Calculated properties

HfCuSi2 (P4/nmm, #129); r2SCAN; absorption of a small sphere in water (400 to 700 nm): 13 μm²/μm³; absorption of a small sphere in water (700 to 1350 nm): 4.8 μm²/μm³
Ti4InGeC2 (P-6m2, #187); r2SCAN; electrons per atom (filled shells, Ge 4s): 1.5; band centre from the Fermi level (filled shells, Ge 4s): -8.74 eV; electrons per atom (filled shells, Ge 4p): 2.9; band centre from the Fermi level (filled shells, Ge 4p): -3.17 eV; electrons per atom (filled shells, C 2p): 3.4; band centre from the Fermi level (filled shells, C 2p): -3.64 eV
Ta5Al2Sn (Fmmm, #69); r2SCAN; permittivity at 633 nm (ε1): 4.8; permittivity at 633 nm (ε2): 23
CuCr3O8 (C2/m, #12); r2SCAN+U; net moment: 0.25 μB per atom
Ti3Pt5 (Fmmm, #69); r2SCAN; resistivity times mean free path along worst axis: 47.3 ×10⁻¹⁶ Ω m²
Mn2Rh5GeB2 (P4/mbm, #127); r2SCAN; largest spin moment within a sphere: 4.13 μB; best other order less best altermagnet: -60 meV per magnetic atom
Ba5Pd2Zn5 (C2/m); r2SCAN; electrons per atom (filled shells, Ba 5p): 6.0; band centre from the Fermi level (filled shells, Ba 5p): -14.15 eV; electrons per atom (filled shells, Pd 4d): 9.7; band centre from the Fermi level (filled shells, Pd 4d): -2.93 eV; electrons per atom (filled shells, Zn 3d): 10; band centre from the Fermi level (filled shells, Zn 3d): -7.39 eV
Ag3ZnGa6 (P-3m1, #164); r2SCAN; resistivity times mean free path along worst axis: 15.6 ×10⁻¹⁶ Ω m²